Computed values

| Compound | Space group | Case | Method | Remark | Result |
|---|---|---|---|---|---|
| ordered Hg0.25Cd0.75S | P-43m | point defect Hg_Cd, growth conditions giving the lowest defect formation energy | r2SCAN+rVV10 with HSE06 band edges | - | formation energy with Fermi level at valence band top (charge +2) 0.13 eV; formation energy with Fermi level at valence band top (charge 0) 0.08 eV |
| thallium lutetium telluride (TlLuTe2) | R-3m | point defect V_Te | r2SCAN+rVV10 with HSE06 band edges | further charges may be stable | unpaired electrons (charge +2) 0.00; unpaired electrons (charge +1) 1; unpaired electrons (charge 0) 0.00 |
| ThNiSn | F-43m | (110) surface, ending in ThNiSn over ThNiSn | r²SCAN | - | work function 3.5 eV |
| HgMgTe (25.7% Hg) | F-43m | statistically disordered mixed crystal | r2SCAN+rVV10 | - | mean nearest neighbour distances (Hg–Te) 2.83 Å; mean nearest neighbour distances (Mg–Te) 2.79 Å |